[DFT-r2SCAN] scheelite-type AgIO4: effective mass of holes in the a–b plane = 2.7 m_0, hole mass parallel to the c-axis = 10 m_0
[r2SCAN+U] Cu2Mn3Sn(PO4)6 (P1): m*_h (9° off [101]) = 2.3 m_0, m*_h (9° off [110]) = 3.4 m_0, m*_h (9° off [011]) = 6.4 m_0
[DFT-r2SCAN] Zr2CoRhBi2 (Pm): hole mass along the b-axis = 0.50 m_0, effective mass of holes at 3° to the a-axis = 0.61 m_0, effective mass of holes at 3° to the ab-plane normal = 3.6 m_0
[DFT-r2SCAN] AuF3 (R-3c): effective mass of holes in the a–b plane = 0.27 m_0, hole mass parallel to the c-axis = 0.36 m_0